DFT results

| crystal | space group | system | method | remark | result |
|---|---|---|---|---|---|
| ZnO (zinc(II) oxide) | - | pair made of a fluorine dopant on an oxygen site and a tin dopant on a zinc site, charge +1, atom: F with 3 Zn at 2.06 Å and 2 O at 2.64 to 2.65 Å, part of the defect | PBEsol ΔSCF on r²SCAN geometries | such values missed their lab check, which had only other elements | ΔE_B(F 1s) relative to F_O (q = +1) -0.70 eV |
| gaseous AsCl2(NEtMe) | - | name: dichloro(ethylmethylamino)arsine | binary-encounter-Bethe (BEB) theory on Hartree-Fock orbitals with an ωB97M-V threshold | not checked against measurements | rate coefficient for ionization by electron impact (Maxwell–Boltzmann distribution, k_BT_e = 2 eV) 4.2e-16 m³/s; rate coefficient for ionization by electron impact (Maxwell–Boltzmann distribution, k_BT_e = 3 eV) 3.5e-15 m³/s; rate coefficient for ionization by electron impact (Maxwell–Boltzmann distribution, k_BT_e = 5 eV) 2.4e-14 m³/s; rate coefficient for ionization by electron impact (Maxwell–Boltzmann distribution, k_BT_e = 10 eV) 1.3e-13 m³/s |
| nitrogen substituting for oxygen in amorphous indium gallium zinc oxide (In:Ga:Zn = 1:1:4) | - | - | HSE06 (relaxed in HSE06) | a learned potential made the glass; not checked against measurements, and a related check on crystals missed; the sites that gave a value needn't be typical | width (standard deviation) of the distribution over sites of V_O filling energies (from half a molecule of N2, charge going from 0 to -1, E_F = E_CBM) 0.59 eV; width (standard deviation) of the distribution over sites of V_O filling energies (from half a molecule of N2, charge going from +2 to -1, E_F = E_CBM) 0.50 eV |
| ligand-exchange pathway from PtCl2(CO)2 + Zn(C2H5)2 to Pt(C2H5)Cl(CO)2 + Zn(C2H5)Cl in the gas phase | - | - | PW6B95-D3(BJ)//ωB97X-D3(BJ) | not checked against measurements | activation enthalpy at 298 K relative to the separated reactants on the singlet surface 16.6 kJ mol⁻¹ |
| ScRh3B | Pm-3m | r2SCAN structure | PBEsol + Boltzmann transport with a constant mean free path | the same calculation in r2SCAN missed its lab check | Hall carrier concentration n_H at 295 K (from the magnitude of the mean R_H) 4.90 ×10²² cm⁻³; μ_Hall/ℓ (T = 295 K, MFP ℓ in nm) 1.05 cm² V⁻¹ s⁻¹ |
| amorphous In-Ga mixed oxide with a molar In-to-Ga ratio of 3:1 | - | In atom (neighbours O at 2.10, 2.15, 2.16, 2.19, 2.36 and 2.36 Å; nearest metal In at 3.12 Å; 4.72 Å from the defect) at an O vacancy holding one H (charge 0; as H on metal; the missing O was bonded to 4 In; nearest metals In at 1.9 Å, In at 2.0 Å, In at 2.4 Å, In at 3.8 Å and In at 3.8 Å) | HSE06 on r²SCAN geometries | a learned potential made the glass; it may ionize in a larger cell; this form is never the stable one in HSE06 | local s spin magnetization inside the PAW sphere 0.005 electrons; atomic p spin population (PAW sphere) 0.002 electrons; net spin of d character in the atom's projector augmented-wave sphere 0.001 electrons |
| gas-phase fragmentation of the SeCl(SH)⁻ anion to Se(SH)⁻ and atomic chlorine | - | - | ωB97M-V//ωB97X-D3(BJ) | not checked against measurements | dissociation energy at 0 K 2.28 eV |
| MgO (magnesia) | - | nickel dopant on a magnesium site | DFT-HSE06 | - | nearest-neighbour distance d_NN of Ni (neighbour: O), charge -1 2.16 Å; displacement of Ni from the lattice site in charge state -1 0.00 Å |
| electron-induced fragmentation of gas-phase BaO into O⁺, a neutral barium atom and 2 outgoing electrons | - | - | PBE0-D3(BJ)//ωB97X-D3(BJ) | not checked against measurements | thermodynamic threshold energy at 0 K 19.54 eV |
| silicon–antimony neutral-atom pair in isolation | - | minimum-energy electronic state among those found | scalar-relativistic r²SCAN | - | HOMO energy at 0.25 Å -4.94 eV; HOMO energy at 0.3 Å -6.79 eV; HOMO energy at 0.35 Å -2.55 eV; HOMO energy at 0.45 Å -1.96 eV; HOMO energy at 0.5 Å -2.23 eV; HOMO energy at 0.6 Å -2.99 eV |
| monoclinic hafnium dioxide | P21/c, monoclinic | boron dopant on a hafnium site, charge -1, C1 symmetry, local vibrational mode: the highest of 3 | PBEsol at r²SCAN's lattice | its lab check passed, but had no case like this | harmonic wavenumber 1274 1/cm |
| clean (110) surface of tungsten | - | ZrCl4 adsorbed, 1.13 nm² surface unit cell | transition-state theory on optB88-vdW//r²SCAN+rVV10 | not checked against measurements; the adsorbed molecule has a nearly broken bond | activation energy of non-dissociative desorption at 250 °C (Arrhenius) 2.79 eV; decadic logarithm of the molecular desorption rate constant in s⁻¹ at 150 °C -15.6; decadic logarithm of the molecular desorption rate constant in s⁻¹ at 250 °C -9.2; decadic logarithm of the molecular desorption rate constant in s⁻¹ at 350 °C -4.9; decadic logarithm of the molecular desorption rate constant in s⁻¹ at 450 °C -1.8 |